DFT results

amorphous Si3N4 with 4.3 NH2 and 4.3 NH per nm², tetrakis(dimethylamido)hafnium adsorbed on a full inhibitor layer of 2,2,6,6-tetramethyl-3,5-heptanedione (enol) (bound by Hthd + NH2* → C11H19O2* + NH3; 1.7 per nm²), 1.16 nm² cell / ωB97M-V//r²SCAN+rVV10 (remark: not checked against measurements; one patch of a glass that a learned potential made; the slab has a lower form) / adsorption energy for molecular (undissociated) adsorption, negative if favourable -0.79 eV
O-substituted wurtzite Al0.75Sc0.25N (anion-site fraction 6.25%) with compensating cation vacancies (cation-site fraction 2.08%), (0001) film, in-plane biaxial strain +1%, a single quasi-random Al35Sc12N45O3 configuration / r2SCAN (remark: not checked against measurements) / unit-cell dimension a 3.257 angstrom / c 4.964 angstrom
otherwise clean Si(001)-(2×1) surface, reaction In(CH3)2* → InCH3* + CH3* (decomposition of an adsorbed fragment; the group's CH3 moves to a surface Si atom that is three or more bonds from its site, and its In atom bonds to a surface Si atom that is two bonds from its site) at the two atoms of one dimer (Si-In(CH3)2 and Si-CH3), surface supercell of 2.36 nm² / rev-vdW-DF2//r²SCAN+rVV10 (remark: not checked against measurements; the path was followed in a higher electronic state; the surface rearranged as it relaxed) / E_rxn -1.21 eV
hydroxylated monoclinic ZrO2(-111), with 4.5 bridging OH per nm², O atom (bonded to C, and to Zr of the surface; accepting an H bond from O) of intact adsorbed hexafluoroacetylacetone (enol), coverage 0.75 per nm² / r²SCAN ΔSCF on r²SCAN+rVV10 geometries (remark: its lab check passed, but had no case like this; at best metastable, as a reacted form is lower; a bond of the surface opens) / BE(O 1s) relative to E_vac of the surface prior to adsorption (single-line experimental calibration) 536.27 eV / ΔE_B(O 1s) relative to the substrate line 1.61 eV / O 1s initial-state shift vs. the substrate line 0.61 eV / core-hole screening contribution to the O 1s BE shift relative to the substrate signal 1.00 eV
gas-phase reaction SiMe3(OMe) + H2O → SiMe3(OH) + MeOH / PBE0-D3(BJ) (remark: not checked against measurements; the barrier from the reactants' complex may be much higher) / one-step activation enthalpy at 298 K relative to the separated reactants 116.8 kJ/mol / single-step activation entropy from isolated reactants at T = 298 K, p = 1 bar -160 J/(mol K)
gaseous SiI2, 10 Pa diluted in 100 Pa N2 / unimolecular rate theory on ωB97M(2)//PBE0-D3(BJ) (remark: the same calculation in ωB97M-V missed its lab check on main-group rates) / log10 of an upper bound on the summed rates of all one-step unimolecular decomposition channels in s⁻¹ at 100 °C -28.0 / log10 of an upper bound on the summed rates of all one-step unimolecular decomposition channels in s⁻¹ at 200 °C -20.1 / log10 of an upper bound on the summed rates of all one-step unimolecular decomposition channels in s⁻¹ at 300 °C -15.0 / log10 of an upper bound on the summed rates of all one-step unimolecular decomposition channels in s⁻¹ at 400 °C -11.5
a stack of α-In2Se3-type Ga2Se3 (fourfold side down), α-In2Se3-type Ga2Se3 (fourfold side up) and α-In2Se3-type Ga2Se3 (fourfold side up) (bottom to top) in AbBcA BaCcB CbAaC stacking, sites lettered from the bottom, anions in capitals / r²SCAN+rVV10 (remark: not checked against measurements) / van der Waals gap between the facing atomic planes of layers 1 and 2 from the bottom 3.212 angstrom / van der Waals gap between the facing atomic planes of layers 2 and 3 from the bottom 3.285 angstrom
reaction Ru(cyclo[C(CHCH3)CHCHCHCH])(EtCp)* → Ru(EtCp)* + cyclo[C(CHCH3)CHCHCHCH]* on Ru(0001) / RPBE//rev-vdW-DF2 (remark: this method puts whole depositions too far uphill) / energy change of the surface reaction, each species adsorbed on its own -1.11 eV
gas-phase dissociative electron attachment e⁻ + IrCp(CO)(NMe3) → Ir(CO)(NMe3) + Cp⁻ / ωB97M-V//ωB97X-D3(BJ) (remark: not checked against measurements) / minimum energy thermochemically required for the reaction at 0 K 1.24 eV
cubic calcium fluoride, substitutional tin on the calcium site / DD-RSH-CAM / closest tin–fluorine distance, charge state -4 2.38 angstrom / distance of the Sn atom from the lattice site, charge -4 0.81 angstrom
InAs [F-43m], inclusion of four hexagonally stacked layers on (111), both faces together / HSE06 on r²SCAN geometries (remark: the cell has little or no gap) / electron potential-energy step across the fault, towards the cation face 0.053 eV
amorphous multicomponent oxide with In, Ga and Zn cations in a mole ratio of 4:1:1, Zn atom (bonded to 5 O; to 4 O without the defect; 3.60 Å from the defect) at interstitial H (charge -1; as H on metal; nearest metals In at 1.7 Å, In at 2.1 Å, In at 3.1 Å, Ga at 3.2 Å and Ga at 3.4 Å) / HSE06 on r²SCAN geometries (remark: such values missed their lab check; a learned potential made the glass; usually not the lowest form at this charge; the sign means little, as η is near 1) / ⁶⁷Zn C_Q -24.7 MHz
gas-phase dissociative electron attachment e⁻ + (CF3)2C=CH2 → CF3CCH2 + CF3⁻, parent molecule: hexafluoroisobutene / PBE0-D3(BJ)//ωB97X-D3(BJ) (remark: not checked against measurements) / minimum energy thermochemically required for the reaction at 0 K 2.83 eV
La_Hf–V_O pair at the 180° domain wall lying in the (100) plane of the polar o-phase (Pca2₁) of HfO2, with the tetragonal pattern reversed and the polar layers in register, charge +1, defect at (0, 0, 0) and (0.25, -0.25, 0.25) of the non-polar parent's cell, 3-fold O site, one defect per 51 Å² of wall / r²SCAN+rVV10 (remark: not checked against measurements; the defect's form is only metastable; the wall slides freely from some places; uncorrected for its images' field, which can attract the wall) / E_b to the domain wall (positive if attractive) 1.427 eV
the gas-phase reaction Pt(CO)3(PF3) → Pt(CO)2(PF3) + CO / PBE0-D3(BJ) (remark: not checked against measurements) / bond dissociation energy at 298 K (as an enthalpy) 77.4 kJ/mol / ΔS of reaction at T = 298 K and p = 1 bar 174 J/(mol K)
interstitial C in a stack of amorphous SiO2 between Mo(110) electrodes with 1.8 more O per nm², in the electrode's outer plane at interface 1, 8.9×10¹³ per cm² / HSE06 (remark: one site in one model; includes a wider rearrangement of the stack; not checked against measurements) / formation energy at the electrode's Fermi level (against graphite) -0.55 eV
α-cristobalite SiO2(101) with 4.9 single silanols per nm², surface O atom (bonded to 2 Si; 2.9 Å below the surface's top heavy atom; one of 8 alike) / HSE06 ΔSCF on r²SCAN+rVV10 geometries (remark: its lab check passed, but had no case like this) / vacuum-referenced O 1s core-level binding energy calibrated against one experimental peak 537.95 eV
Al(CH3CH(CH2)CH3)(acac) adsorbed on Al-terminated RuAl(100), acac: acetylacetonate / optB88-vdW//rev-vdW-DF2 (remark: the same calculation in rev-vdW-DF2 missed its lab check) / formation energy ΔE_f with respect to solid aluminum and gaseous CH4, H2O and H2 3.16 eV
V + As system (two neutral atoms in free space), most stable electronic state found, E = 0 for the dissociated atoms / scalar-relativistic Hartree-Fock (remark: not checked against measurements) / E_int at R = 0.25 Å 8155.5 eV / E_int at R = 0.3 Å 5306.2 eV / E_int at R = 0.35 Å 3657.6 eV / E_int at R = 0.4 Å 2569.4 eV / E_int at R = 0.45 Å 1782.3 eV / E_int at R = 0.5 Å 1269.7 eV
fluorosilicate glass (SiOF) with 7 atomic percent fluorine (model composition Si36F8O68), reaction Si-F + HBr → Si-Br + HF of one molecule with one Si-F bond, for one typical Si–F bond of length 1.57 Å, with Si bound to 1 F and 3 O and the departing F bound to 1 Si / PBE0-D3(BJ) on r²SCAN+rVV10 geometries (remark: barely checked against measurements; the glass is a bond-switching model; probably about 0.2 eV too low, to judge by coupled cluster on molecules) / ΔE‡ (relative to the separated gas molecule and glass) 1.71 eV / activation energy E_a from the lowest-energy pre-reaction state at the bond 2.10 eV
Ir(111)-(2×2) with 0.25 ML of O in fcc sites, N atom (bonded to 2 H and C, and to Ir of the surface) of intact adsorbed aniline, surface coverage 0.98 nm⁻² / PBEsol ΔSCF on r²SCAN+rVV10 geometries (remark: not checked against measurements; a bond of the surface opens) / core-level N 1s binding-energy shift (relative to N bonded to 2 H and C in gaseous aniline, after adding the adsorbate-free surface's work function) 0.79 eV
amorphous Al2O3 with 7.2×10¹⁴ OH/cm², trimethylgallium adsorbed on a full inhibitor layer of aniline (bound by aniline + OH* → C6H6N* + H2O; 4.5 per nm²), 1.11 nm² periodic slab, gas held at 10 Pa / transition-state theory on ωB97M-V//r²SCAN+rVV10 (remark: not checked against measurements; one patch of a glass that a learned potential made; the slab has a lower form; with estimated vibrations) / common logarithm of the fraction of sites occupied by the intact molecule at equilibrium at 250 °C, disregarding reactions -8.5
oxidation of the Si-Si linkage in SiF3-SiH3 (a molecular model of silicon) in aqueous media with H2O2 as the oxidant, stepwise oxidative pathway, 1 M etchant, 3 added explicit waters / ωB97M-V/C-PCM//B3LYP-D4 (remark: this method missed its lab check; the change with temperature is unreliable) / log10 of the Eyring rate constant per bond (s⁻¹) at 80 °C and 1 M etchant 0.5
cassiterite (stannic oxide), substitutional tungsten on the tin site, charge state +2, free-carrier scattering neglected, defect concentration 1 × 10²⁰ cm⁻³, directionally averaged / PBEsol (partly with r²SCAN force constants) + T-matrix and Boltzmann transport (remark: the same calculation in r2SCAN missed its lab check on dopants that give free carriers; the defect's scattering is probably a little low; the change in the bonds probably reaches beyond the atoms calculated) / lattice thermal conductivity at room temperature with defect scattering from force-constant changes only 28.9 W/mK
Ca-substituted perovskite SrTiO3 (2 Ca on Sr sites per 8 formula units), one quasi-random cell, stress-free, space group Pmm2 / DD-PBE0 on r²SCAN+rVV10 geometries (remark: not checked against measurements) / theoretical energy gap 3.57 eV
Re(0001) with 3.8 F/nm² on the terrace, etch step *ReO3 + *F → ReO3F(g) (the Re is an adatom, and takes F from the terrace), cell area 1.05 nm² / r²SCAN+rVV10 (remark: the saddle covers only part of the step) / rhenium-fluorine distance in the transition-state geometry, for the bond that forms 3.64 angstrom / r‡(Re-F), shorter of two cleaved bonds 2.83 angstrom / Re–F distance at the saddle point, longer of two bonds broken by the reaction 3.11 angstrom / lower limit of the imaginary vibrational frequency at the transition state 111 cm-1
NbB2 [P6/mmm] / r2SCAN / average Bader charge of Nb 1.42 e / average Bader charge of B -0.71 e
the reaction Al(CH3CH(CH2)CH3)2Cl* → Al(CH3CH(CH2)CH3)2* + Cl* on Al-terminated θ-CuAl2(001) / optB88-vdW//rev-vdW-DF2 (remark: the same calculation in rev-vdW-DF2 missed its lab check) / E_a from the adsorbed reactant 0.29 eV / TS energy vs. gas-phase reactant -1.46 eV
bond cleavage in Si3H8* yielding SiH3SiH2SiH2* and H* on the Ni/Si-terminated (111) facet of NiSi decorated with Si adatoms at 2.6 nm⁻², A = 1.16 nm² / rev-vdW-DF2 (remark: this method missed its lab check on clean surfaces' barriers; it binds differently on the clean surface) / E_TS(covered) − E_TS(clean), both relative to the gas phase 0.53 eV
gaseous Ni(CO)2(NMe3), name: dicarbonyl(trimethylamine)nickel / PBE0-D3(BJ)//ωB97X-D3(BJ) (remark: not checked against measurements; the double hybrid and the other functionals disagree) / vertical ionisation energy (VIE) 6.91 eV / adiabatic ionization energy 6.36 eV
bare W(110) vs. amorphous Si3N4, NH2 and NH densities 4.3 and 4.3 nm⁻², initial uptake of MoCl5 after the inhibitor benzenethiol (100 Pa; a layer with a one-molecule gap in each cell wherever it stays), precursor partial pressure 10 Pa / transition-state theory on optB88-vdW//r²SCAN+rVV10 (no better than guessing on published processes) (remark: r2SCAN+rVV10 missed its lab check on sticking probabilities; first steps on ideal surfaces, not a film's selectivity; one patch of a glass that a learned potential made; the slab has a lower form; this approach missed its lab check on selectivity; uptake on Si3N4 may be too high; uptake on W(110) is rough) / log10 of the W(110)/Si3N4 uptake rate ratio at 250 °C 0.0 / log10 of the W(110)/Si3N4 uptake rate ratio at 400 °C 0.2 / log10 of the W(110)/Si3N4 uptake rate ratio at 550 °C 0.9
aqueous cleavage of the Si-O bond of Si(OH)3-OH by HF with acetic acid, reactants plus 3 explicit H2O, preformed etchant complex conc. 1 M, associative mechanism / r²SCAN-D4/SMD//B3LYP-D4 (remark: this method missed its lab check) / reactant-complex free energy at 25 °C, referenced to the free reactants 10.4 kJ/mol / activation free energy from the separated reactants to the first transition state (Si–F bond formation) at 25 °C 39.1 kJ/mol / Gibbs free energy of the first intermediate (adduct) relative to the separated reactants at 25 °C 22.5 kJ/mol / relative Gibbs energy of the adduct INT2 (25 °C, separated reactants as zero) 11.8 kJ/mol / Gibbs energy ΔG at 25 °C of the third intermediate (an adduct) referenced to infinitely separated reactants 11.6 kJ/mol / G(TS3, Si-O breaking) − ΣG(isolated reactants) at 25 °C 20.9 kJ/mol